Computed values

According to LAK on r2SCAN geometries, an O atom (of a hydroxyl; neighbours Ga at 1.85 Å (which has 4 O), In at 2.40 Å (5 O), In at 2.46 Å (5 O); H at 1.009 Å; 1.01 Å from the defect) at interstitial H (charge -1; as a hydroxyl; nearest metals Ga at 2.4 Å, Zn at 2.5 Å, In at 2.5 Å, Zn at 3.0 Å and In at 3.0 Å) in low-density amorphous structure of InGaZnO$_{4}$ at 4.75 grams per cubic centimetre (remark: such values missed their lab check; a learned potential made the glass; it may ionize in a larger cell; metals trap two of the electrons, and in HSE06 such forms are almost never as stable as charge +1) has a quadrupole coupling C_Q of ¹⁷O of 5.29 MHz and a field-gradient asymmetry η of 0.76.
At the LAK level, tetragonal Be$_{12}$Pd (space group I4/mmm) (crystal structure from r2SCAN) shows a ballistic conductance per area (across the (001) plane) of 0.407 ×10¹⁵ S/m², a ballistic conductance per area (across the (100) plane) of 0.318 ×10¹⁵ S/m², a ballistic conductance per area (across the (110) plane) of 0.299 ×10¹⁵ S/m², a ballistic conductance per area (across the (101) plane) of 0.395 ×10¹⁵ S/m² and a ballistic conductance per area (across the (111) plane) of 0.386 ×10¹⁵ S/m².